Calculated properties

At the DFT-r2SCAN level, a neutral O vacancy in GdSnO (space group P4/nmm) (24-atom cell) (remark: doubtful) shows a density of states N(E) averaged over approximately EF ± 0.4 eV of 0.229 states/eV per atom and a total magnetization of the cell of 57.15 Bohr magnetons.
According to r2SCAN+D3(BJ), a neutral Ir vacancy (site 2 of 3) in La2VIr4Si3 (space group P-4m2) (30-atom cell) has a density of states N(E) averaged over approximately EF ± 0.4 eV of 0.611 states/eV per atom, a spin polarisation of the electronic states near the Fermi level of -6.96 %, a total magnetization of the cell of 3.26 Bohr magnetons and a maximum local spin moment of 1.020 Bohr magnetons.
According to DFT-PBEsol, zirconium silver germanide (ZrAgGe₂) (space group P4/nmm) has a density of states N(E) averaged over approximately EF ± 0.4 eV of 0.396 states/eV per atom.
According to DFT-r2SCAN, intermetallic Rh₂NiZn₃ (space group P4/mmm) has a density of states N(E) averaged over approximately EF ± 0.4 eV of 0.568 states/eV per atom.
According to DFT (LDA), intermetallic LaPt₂Ga (space group Pnma) has a density of states N(E) averaged over approximately EF ± 0.4 eV of 0.519 states/eV per atom.
According to DFT-PBEsol, As substituting for N (site 3 of 7) in Al₂Ga₆N₇P (space group P3m1) (dopant: As, 14.3%) has a density of states N(E) averaged over approximately EF ± 0.4 eV of 0.118 states/eV per atom.
According to OFR2, LaZnAl (space group P4/nmm) has a density of states N(E) averaged over approximately EF ± 0.4 eV of 0.785 states/eV per atom.
At the MVS level, a neutral Pt antisite on the Ti site (site 2 of 2) in Pt₂Ti₂Se₇Te (space group Pm) (24 atoms per supercell) shows a density of states N(E) averaged over approximately EF ± 0.4 eV of 0.250 states/eV per atom.